Calculated properties

At the r2SCAN meta-GGA level, a neutral vanadium vacancy in strontium metavanadate (Pnma, no. 62) (4c site (0.24, 0.25, 0.41), under V-rich conditions) shows a formation energy of 11.01 eV.

At the r²SCAN with HSE06 band edges level, cobalt on the strontium site in cubic STO (remark: The perfect crystal gains by a distortion that a defect or a carrier set off in another calculation, so it is probably unstable at 0 K, and these numbers are for the undistorted form) shows a unpaired electrons (charge +3) of 2, a unpaired electrons (charge 0) of 3 and a unpaired electrons (charge -1) of 2.

According to r2SCAN meta-GGA, the (10-10) surface of ErCuIn (P-62m) (ending in half a plane of ErCuIn over In) has a tensile surface stress averaged over directions of 0.8 N/m.

According to r²SCAN+rVV10 with HSE06 band edges, an indium vacancy in Cu$_{2}$InGaTe$_{2}$Se$_{2}$ (C2, no. 5) (at the chemical potential limit most favorable to the defect) has a formation energy with Fermi level at valence band top (charge +1) of 2.55 eV, a formation energy with Fermi level at valence band top (charge 0) of 2.13 eV, a formation energy with Fermi level at valence band top (charge -1) of 2.16 eV, a formation energy with Fermi level at valence band top (charge -2) of 2.46 eV and a formation energy with Fermi level at valence band top (charge -3) of 3.11 eV.

At the r2SCAN meta-GGA level, o-zirconium ruthenium phosphide shows a formation energy of -1.22 eV/atom.

According to r²SCAN+U, the (10$\bar{1}$2) surface of LaCrTeO$_{6}$ (P$\bar{3}$1c, no. 163) (top layer 2 O, then 2 O and CrTe) has an outer atoms move out from slab middle (O) of -0.02 Å.

According to r2SCAN meta-GGA, the (001) surface of CaRh$_{2}$P$_{2}$ (I4/mmm, no. 139) (top layer a half-occupied layer of Ca, then P) has an outer atoms move out from slab middle (Ca) of -0.11 Å.

At the r2SCAN meta-GGA level, the (100) surface of strontium thiocyanate (C2/c, no. 15) (top layer S, then C) shows a filled surface states above valence top of 0.20 eV and a tensile surface stress averaged over directions of 0.6 N/m.

At the HSE06 hybrid DFT level, a selenium vacancy in Cu$_{2}$MgSiSe$_{3}$S (Cm, no. 8) (2a (0.64, 0, 0.23)) shows a transition level above valence band (+2/0) of 0.51 eV, a transition level below conduction band (+2/0) of 1.71 eV, a transition level above valence band (0/-1) of 1.78 eV, a transition level below conduction band (0/-1) of 0.44 eV, a transition level above valence band (-1/-2) of 1.97 eV and a transition level below conduction band (-1/-2) of 0.25 eV.

According to r²SCAN+rVV10, the (001) surface of niobium tetrafluoride (I4/mmm, no. 139) (top layer F, then NbF$_{2}$) has an outer atoms move out from slab middle (F) of -0.01 Å.

At the r2SCAN meta-GGA level, the (001) surface of NiPt$_{3}$ (P4/mmm, no. 123) (top layer Pt, then Ni) shows a work function of 5.49 eV.

At the r2SCAN meta-GGA level, the (110) surface of Sr$_{6}$Cr$_{2}$RuO$_{12}$ (C2/m, no. 12) (top layer O, then Sr, O, CrO, O, Sr, O, Sr, O and RuO) shows a work function of 3.77 eV.

According to HSE06 hybrid DFT, fluorine on the oxygen site in Cd$_{2}$P$_{6}$O$_{17}$ (P2$_{1}$/c, no. 14) (site multiplicity 4, Wyckoff letter e, coordinates 0.27 0.01 0.34) (remark: By its imaginary polar vibration the perfect crystal would distort at 0 K, and these numbers are for the undistorted form) has a transition level above valence band (+1/-1) of 4.28 eV and a transition level below conduction band (+1/-1) of 2.17 eV.

According to r²SCAN+rVV10 with HSE06 band edges, Ho on Cu's site in Cu2MgSiTe4 (I-42m) (remark: further charges may be stable) has a unpaired electrons outside 4f shells (charge +2) of 0.00, a unpaired electrons outside 4f shells (charge +1) of 1 and a unpaired electrons outside 4f shells (charge 0) of 0.00.

At the r2SCAN meta-GGA level, the (101) surface of SrZnAsF (P4/nmm) (ending in As over ZnF, from the bulk band edges) shows an electron affinity of 3.40 eV.

According to PBE0, Sr on Hf's site next to Sr on Hf's site in monoclinic HfO2 (P21/c) (remark: the host may rearrange around Sr_Hf–Sr_Hf(-2)) has a transition level above valence band (-2/-4) of 2.56 eV.

According to r²SCAN with HSE06 band edges, a tellurium vacancy in Ta$_{2}$O$_{3}$(TeO$_{3}$)$_{2}$ (P2$_{1}$/c, no. 14) (site multiplicity 4, Wyckoff letter e, coordinates 0.13 0.64 0.82) has a unpaired electrons (charge +2) of 0.00, a unpaired electrons (charge +1) of 1, a unpaired electrons (charge 0) of 2 and a unpaired electrons (charge -4) of 0.00.

According to r2SCAN meta-GGA, a neutral O vacancy in Ca3Ti2O7 (Cmc21) (site 4a at 0 0.32 0.55, O-rich) has a unrelaxed formation energy of 6.59 eV and a change of net moment of 0.0 μB.

At the HSE06 hybrid DFT level, a randomly mixed alloy of Ag$_{0.633}$Cu$_{0.367}$GaO$_{2}$ (R$\bar{3}$m, no. 166) shows a calculated band gap with spin-orbit coupling of 2.07 eV, a least direct gap at the points calculated of 4.30 eV and a calculated gap bowing of 0.51 eV.

At the r²SCAN+rVV10 level, CuNb$_{2}$S$_{6}$ (C2/m, no. 12) shows an exfoliation energy of 21.5 meV/Å², an exfoliation energy of 70 meV/atom, a layer states at Fermi level of 0.38 per eV per atom, a layer work function of 5.70 eV and a layer thickness between outermost nuclei of 3.62 Å.

According to r2SCAN meta-GGA, the (010) surface of Mo3S4 (P-1) (ending in S over S, 2 Mo and 2 Mo) has a work function of 4.89 eV.

At the r2SCAN meta-GGA level, the fluorine–yttrium complex (F$_{\mathrm{O}}$–Y$_{\mathrm{Hf}}$) in hafnium orthosilicate (I4$_{1}$/amd, no. 141) (remark: the host may rearrange around F_O–Y_Hf(-2)) shows a transition level above valence band (0/-2) of 5.01 eV.

According to HSE06 hybrid DFT, the hafnium–hafnium complex (Hf$_{\mathrm{Si}}$–Hf$_{\mathrm{Si}}$) in β-silicon nitride has a net spin moment (charge 0) of 0 μB, a net spin moment (charge -1) of 1 μB and a net spin moment (charge -2) of 0 μB.

At the r²SCAN+rVV10 with HSE06 band edges level, the tin self-interstitial in Ag$_{2}$SnSe$_{3}$ (Imm2, no. 44) (at the chemical potential limit most favorable to the defect) (remark: further charges may be stable) shows a formation energy with Fermi level in mid gap of 1.28 eV.